When a Zn atom (bonded to 3 O and 1 H; to 4 O without the defect; 1.72 Å from the defect) at interstitial H (charge -1; as H on metal; nearest metals Zn at 1.7 Å, Zn at 1.7 Å, Zn at 2.7 Å, In at 2.9 Å and Zn at 3.0 Å) in amorphous multicomponent oxide with In, Ga and Zn cations in a mole ratio of 1:1:2 is calculated with LAK on r²SCAN geometries (remark: such values missed their lab check; a learned potential made the glass; usually not the lowest form at this charge; the sign means little, as η is near 1), the QCC C_Q for Zn-67 is -16.2 MHz.